{"formula": "SrRh₄Sb₁₂", "sg": "Im3̄, no. 204", "xc": "DFT-r2SCAN", "computed band gap with spin-orbit coupling [eV]": 0.00}
{"formula": "Rb₂MnSc₂S₆", "sg": "C2/m, no. 12", "xc": "DFT-r2SCAN", "effective density of valence states at 300 K [per cm³]": 3.1e+19, "distance to the next valence band of its spin [eV]": 0.00, "distance to the valence top of the other spin [eV]": 0.07}
{"formula": "LiY₂TaO₆", "sg": "R3, no. 146", "xc": "DFT-HSE06", "computed band gap [eV]": 6.17}
{"formula": "D023-VAl₃", "xc": "DFT-r2SCAN", "unscreened plasma energy of free electrons [eV]": 3.27, "least unscreened plasma energy over polarisations [eV]": 2.46, "lowest plasmon [eV]": 17.36, "sunlight absorbed by an opaque piece [%]": 46, "daylight through a 10 nm film [%]": 19, "width of hyperbolic range [eV]": 0.00}
{"formula": "Y2IrGa8", "sg": "P4/mmm", "xc": "DFT-r2SCAN", "elastic constant (C11) [GPa]": 168, "elastic constant (C12) [GPa]": 38.5, "elastic constant (C13) [GPa]": 54.9, "elastic constant (C33) [GPa]": 160, "elastic constant (C44) [GPa]": 47.7, "elastic constant (C66) [GPa]": 33.6}
{"formula": "NbCoAl₂", "sg": "P4/mmm, no. 123", "xc": "DFT-r2SCAN", "unscreened plasma energy of free electrons [eV]": 4.31, "least unscreened plasma energy over polarisations [eV]": 2.69, "lowest plasmon [eV]": 19.03, "sunlight absorbed by an opaque piece [%]": 43, "daylight through a 10 nm film [%]": 25, "width of hyperbolic range [eV]": 0.00}
{"formula": "LaIrSn₃", "sg": "I4mm, no. 107", "xc": "DFT-r2SCAN", "resistivity times mean free path along worst axis [×10⁻¹⁶ Ω m²]": 31.7}
{"formula": "Au₃Sb₂", "sg": "C2/c, no. 15", "xc": "DFT-r2SCAN", "interband ε2 (0.5 eV)": 62, "interband ε2 (0.75 eV)": 59, "interband ε2 (1 eV)": 43, "interband ε2 (1.25 eV)": 34, "interband ε2 (1.5 eV)": 27, "interband ε2 (2 eV)": 18}
{"formula": "SrScBi₃", "sg": "Pbcm, no. 57", "xc": "r2SCAN+rVV10", "electrons per atom (filled shells, Sc 3d)": 1.8, "band centre from the Fermi level (filled shells, Sc 3d) [eV]": -1.62, "electrons per atom (filled shells, Bi 6s)": 1.8, "band centre from the Fermi level (filled shells, Bi 6s) [eV]": -10.65, "electrons per atom (filled shells, Bi 6p)": 3.8, "band centre from the Fermi level (filled shells, Bi 6p) [eV]": -2.14}
{"formula": "Ca₃Zn₈Ga", "sg": "R3m, no. 160", "xc": "DFT-r2SCAN", "mean Bader charge (Ca) [e]": 1.30, "mean Bader charge (Zn) [e]": -0.45, "mean Bader charge (Ga) [e]": -0.32}
{"formula": "MgCoGa₅", "sg": "P4/mmm, no. 123", "xc": "DFT-r2SCAN", "wavelength (dip in reflectance) [nm]": 540, "reflectance (dip in reflectance) [%]": 62}
{"formula": "PaVSiO₆", "sg": "P312, no. 149", "xc": "DFT-r2SCAN", "largest spin moment within a sphere [μB]": 1.44}
{"formula": "Li₄Sn₃O₈", "sg": "R3̄m, no. 166", "xc": "DFT-r2SCAN", "mean Bader charge (Li) [e]": 0.90, "mean Bader charge (Sn) [e]": 2.50, "mean Bader charge (O) [e]": -1.39}
{"formula": "SrZn2Sb2", "sg": "P-3m1", "xc": "r2SCAN+rVV10", "bulk modulus [GPa]": 50}
{"formula": "Zr2GaP", "sg": "Cmcm", "xc": "DFT-r2SCAN", "shear modulus [GPa]": 64.5, "Young's modulus [GPa]": 166, "Poisson ratio": 0.29, "density [g/cm³]": 6.20, "hydrostatic bulk modulus [GPa]": 128, "universal anisotropy index": 1.7}
{"formula": "Y₂MnAg", "sg": "P4/mmm, no. 123", "xc": "DFT-r2SCAN", "mean Bader charge (Y) [e]": 1.41, "mean Bader charge (Mn) [e]": -1.31, "mean Bader charge (Ag) [e]": -1.51}
{"formula": "Ra₂P₂S₆", "sg": "P2₁/c, no. 14", "xc": "r2SCAN+rVV10", "volume [Å³/atom]": 26.3}
{"formula": "Ca₅Al₂Si₃O₁₄", "sg": "C2/c, no. 15", "xc": "DFT-r2SCAN", "shear modulus [GPa]": 102, "Young's modulus [GPa]": 256, "Poisson ratio": 0.25, "density [g/cm³]": 3.74, "hydrostatic bulk modulus [GPa]": 172, "universal anisotropy index": 0.48}
{"formula": "BaMg₄Ge₂Si", "sg": "P4/mmm, no. 123", "xc": "DFT-r2SCAN", "elastic constant (C11) [GPa]": 117, "elastic constant (C12) [GPa]": 19.6, "elastic constant (C13) [GPa]": 25.6, "elastic constant (C33) [GPa]": 100, "elastic constant (C44) [GPa]": 47.9, "elastic constant (C66) [GPa]": 43.4}
{"formula": "Ca₂MgPd₂", "sg": "C2/c, no. 15", "xc": "DFT-r2SCAN", "bulk modulus [GPa]": 56}
{"formula": "TiAl₁₂", "sg": "Im3̄, no. 204", "xc": "DFT-r2SCAN", "absorption of a small sphere in water (400 to 700 nm) [μm²/μm³]": 6.9, "absorption of a small sphere in water (700 to 1350 nm) [μm²/μm³]": 1.9}
{"formula": "Fe2RhPt6", "sg": "C2/m", "xc": "DFT-r2SCAN", "elastic constant (C44) [GPa]": 124, "elastic constant (C55) [GPa]": 81.5, "elastic constant (C66) [GPa]": 122, "elastic constant (C15) [GPa]": 23.1, "elastic constant (C25) [GPa]": 4.9, "elastic constant (C35) [GPa]": -26.8}
{"formula": "Mg₅PdAl", "sg": "P4/mmm, no. 123", "xc": "DFT-r2SCAN", "shear modulus [GPa]": 33.0, "Young's modulus [GPa]": 82.6, "Poisson ratio": 0.25, "density [g/cm³]": 2.97, "hydrostatic bulk modulus [GPa]": 55.4, "universal anisotropy index": 0.81}
{"formula": "IrPd₃B₂", "sg": "C2/m, no. 12", "xc": "DFT-r2SCAN", "unscreened plasma energy of free electrons [eV]": 4.07, "least unscreened plasma energy over polarisations [eV]": 3.56, "plasmonic quality −ε1/ε2 at 633 nm": 0.05, "sunlight absorbed by an opaque piece [%]": 42, "daylight through a 10 nm film [%]": 26, "width of hyperbolic range [eV]": 0.00}
{"formula": "C₁₈H₁₄F₆N₂", "sg": "P2₁/c, no. 14", "xc": "r2SCAN+rVV10", "volume [Å³/atom]": 9.7}
{"formula": "VMnGa₂", "sg": "P4/mmm, no. 123", "xc": "DFT-r2SCAN", "field gradient Vzz (V) [×10²¹ V/m²]": 2.74, "field gradient's asymmetry (V)": 0.00, "quadrupole coupling size (V) [MHz]": 3.44, "highest NQR line (V) [MHz]": 0.738, "field gradient Vzz (Mn) [×10²¹ V/m²]": 5.82, "field gradient's asymmetry (Mn)": 0.00}
{"formula": "Tl₄TeSe₂", "sg": "Cmcm, no. 63", "xc": "r2SCAN+rVV10", "states at the Fermi level per eV per atom of its element (Tl 6s)": 0.064, "states at the Fermi level per eV per atom of its element (Tl 6p)": 0.039, "states at the Fermi level per eV per atom of its element (Te 5s)": 0.003, "states at the Fermi level per eV per atom of its element (Te 5p)": 0.25, "states at the Fermi level per eV per atom of its element (Se 4p)": 0.12}
{"formula": "Sr₂AuGe₃", "sg": "Fmmm, no. 69", "xc": "DFT-r2SCAN", "formation energy [eV/atom]": -0.72}
{"formula": "Tl₂USb₂S₆", "sg": "P1̄, no. 2", "xc": "r2SCAN+rVV10", "electrons per atom (filled shells, Tl 6s)": 1.9, "band centre from the valence band top (filled shells, Tl 6s) [eV]": -4.68, "electrons per atom (filled shells, Tl 6p)": 0.9, "electrons per atom (filled shells, U 6d)": 2.3, "electrons per atom (filled shells, U 5f)": 2.9, "band centre from the valence band top (filled shells, U 5f) [eV]": -0.63}
{"formula": "SrLaBi₂S₆", "sg": "P2₁/c, no. 14", "xc": "r2SCAN+rVV10", "mean Bader charge (Sr) [e]": 1.57, "mean Bader charge (La) [e]": 1.92, "mean Bader charge (Bi) [e]": 1.31, "mean Bader charge (S) [e]": -1.02}
{"formula": "La2AsSe", "sg": "R-3m", "xc": "r2SCAN+rVV10", "resistivity times mean free path along worst axis [×10⁻¹⁶ Ω m²]": 21.0}
{"formula": "YB₃O₆", "sg": "Ibam, no. 72", "xc": "DFT-r2SCAN", "bulk modulus [GPa]": 152}